Calculations on La2AgAl3Ge4 (P-4m2) with r²SCAN yield a width of the energy range where the principal components of Re ε differ in sign of 0.14 eV and an average interband ε₂ between 800 and 2500 nm of 34.

Calculations on the thallium cerium manganese sulfide Tl2Ce2MnS6 (#12) with r2SCAN+rVV10 yield a minimum Mn–S interatomic distance of 2.57 Å, a minimum Ce–S interatomic distance of 2.72 Å and a minimum Tl–S interatomic distance of 3.17 Å.